With r2SCAN+rVV10 with HSE06's edges, we obtain for Pd5InTe2 [I4/mmm] (partner: SrTiO3(001)) a Φ_Bn at the SrTiO3(001) interface (r2SCAN+rVV10, HSE06 band edges) of 1.55 eV and a Φ_Bp at the SrTiO3(001) interface (r2SCAN+rVV10, HSE06 band edges) of 1.81 eV.
Calculations on CoNi3Si8 [Pm-3m] with r2SCAN+rVV10 with HSE06's edges yield a Φ_Bn at the SrTiO3(001) interface (r2SCAN+rVV10, HSE06 band edges) of 0.81 eV and a Φ_Bp at the SrTiO3(001) interface (r2SCAN+rVV10, HSE06 band edges) of 2.54 eV.
Calculations on Pt5InTe2 [I4/mmm] (partner: SrTiO3(001)) with r2SCAN+rVV10 with HSE06's edges yield a Φ_Bn at the SrTiO3(001) interface (r2SCAN+rVV10, HSE06 band edges) of 0.86 eV and a Φ_Bp at the SrTiO3(001) interface (r2SCAN+rVV10, HSE06 band edges) of 2.50 eV.
Calculations on L12 Pt3In (partner: SrTiO3(001), face: (1 1 0)) with r2SCAN+rVV10 with HSE06's edges yield a Φ_Bn at the SrTiO3(001) interface (r2SCAN+rVV10, HSE06 band edges) of 0.99 eV and a Φ_Bp at the SrTiO3(001) interface (r2SCAN+rVV10, HSE06 band edges) of 2.36 eV.